Simulation summary

Compound  Space group  System  Functional  Remark  Result
HfZrCSe  P-6m2  -  HSE06 hybrid DFT  -  N(E) within ~0.4 eV of E_F 0.173 states/eV per atom
Hf2CoSb  P21/m  -  PET-OMat-S (machine-learned potential)  -  incompressibility 117 GPa
ordered Hf0.5Zr0.5TiGe  #99  1/1 superlattice  PET-OMAD-S (machine-learned potential)  -  Hill-averaged shear modulus G_H 47.54 GPa; E_Hill 126.0 GPa; highest Γ-point phonon frequency of the simulation cell 309.3 1/cm; VRH Poisson's ratio 0.325
TaNbFe intermetallic  #69  -  HISS+SOC  -  theoretical E_gap 0.0 eV
strontium iridium rhodium boride (SrIrRhB2)  #22  1/1 superlattice  r2SCAN meta-GGA  -  V/N 15 Å³/atom
MgLaCu2 intermetallic  #194  -  HSE06 hybrid DFT  -  theoretical E_gap 0.0 eV
strontium tin nitride (SrSnN2)  #122  -  r2SCANh  -  theoretical E_gap 2.3 eV
lithium samarium selenide (LiSmSe2)  #166  -  r2SCAN meta-GGA  -  net spin moment 1.3 μB/atom
ordered Sn0.5Ge0.5Se2  #17  2/2 superlattice  HSE06 hybrid DFT  -  energy at which optical absorption first reaches 10 per micrometre 2.889 eV; spectral reflectance at 589 nm 22.90 %; real part of the complex refractive index at 589 nm 2.835; 589 nm extinction coefficient 0.000; real part of the complex refractive index at 193 nm 1.866; 193 nm extinction coefficient 1.782
ZrNbVMn intermetallic  #51  2/2 superlattice  r2SCAN meta-GGA  -  density ρ 7.501 g/cm3; nearest-neighbor distance averaged over all atoms 2.600 Å; a-axis lattice constant 4.253 Å; unit-cell edge length b 7.116 Å; c-axis lattice parameter 8.486 Å; mean separation ⟨d⟩ between niobium and its 13 closest neighbors 2.897 Å
Al2MgSe2S2  #5  1/1 superlattice  HSE06 hybrid DFT  -  V/N 24 Å³/atom
Co2Cu intermetallic  #139  -  SevenNet-0 (machine-learned potential)  doubtful: it relaxed to a cell whose proportions differ from the given one's by over 8%  Hill-averaged shear modulus G_H 57.44 GPa; E_Hill 159.3 GPa; elastic modulus C11 346.5 GPa; elastic modulus C12 156.2 GPa; elastic modulus C13 201.4 GPa; elastic modulus C33 304.4 GPa
zirconium aluminum boride (Zr3AlB)  #221  -  DFT (PBEsol)  -  N(E) within ~0.4 eV of E_F 0.563 states/eV per atom
Co2NiAl intermetallic  #225  -  DFT-LDA  -  net spin moment 0.6 μB/atom
Al3SbTe2  I4/mmm  -  SCAN  doubtful: it includes the strain energy of another functional's geometry  formation energy -0.1 eV/atom
yttrium lutetium silver telluride (YLuAg2Te4)  #164  1/1 superlattice  DFT (PBEsol)  doubtful: the gap is so narrow that the bands may be inverted  average electron effective mass 0.35 m_e